Computed values

4H-SiC, interstitial Si, 4H host, defect with charge 0 and Cs point-group symmetry
functional: DFT-r2SCAN
remark: further local modes may be missing
bond length Si-C (the shortest at the defect): 1.769 Å
net spin moment: 0 μB

Ge(100)-(2×1) with two H atoms per dimer, one at each end, Si atom (in C3H9Si; bonded to 3 C, and to Ge of the surface) of the adsorbed product of the step Ge-H* + SiMe3(NMe2) → Ge-SiMe3* + HNMe2, adsorbate coverage of 0.78 per nm²
functional: r²SCAN+rVV10
remark: the product may have lower forms
bond length Si-C: 1.87 Å
bond length Si-Ge (to the surface): 2.40 Å
height above the adsorbate-free surface's top heavy atom: 2.3 Å

bare Ru(0001), Si atom (bonded to C and 3 Cl) of intact adsorbed Si(nPr)Cl3, coverage 0.99 per nm²
functional: r²SCAN+rVV10
remark: at best metastable, as a reacted form is lower
bond length Si-C: 1.84 Å
shortest bond length Si-Cl: 2.04 Å
longest bond length Si-Cl: 2.07 Å
height above the adsorbate-free surface's top heavy atom: 3.5 Å

bare Cu(100) slab, Si atom (in C3H9Si; bonded to 3 C, and to 2 Cu of the surface) of the adsorbed product of the step SiMe3(NMe2) → SiMe3* + NMe2*, adsorbate coverage of 0.99 per nm²
functional: r²SCAN+rVV10
remark: the product may have lower forms
bond length Si-C: 1.90 Å
shortest bond length Si-Cu (to the surface): 2.45 Å
longest bond length Si-Cu (to the surface): 2.56 Å
height above the adsorbate-free surface's top heavy atom: 2.1 Å